rutile TiO<sub>2</sub>, (110) surface plane, 16.2 Å film by rSCAN -> theoretical minimum direct band gap 1.997 eV; vs observed: bulk TiO2 (rutile, P42/mnm): smallest direct gap = 3.2 eV
CuNi (P4/mmm), (110) surface plane, 7.0 Å film by DFT-PBEsol -> electron work function 4.88 eV